## rutile tin dioxide (P42/mnm), Ca_Sn defect, charge -1, spin 1/2, about Cs symmetry, nucleus: Sn with 6 O at 1.99 to 2.12 Å, 2.12 Å from the atom with the most spin
PBEsol on HSE06 geometries results
remark: the isotropic part lacks core polarization
isotropic component of the tin-119 hyperfine tensor: 153 MHz
axial component b of the tin-119 hyperfine tensor (A∥ = A_iso + 2b): 3.07 MHz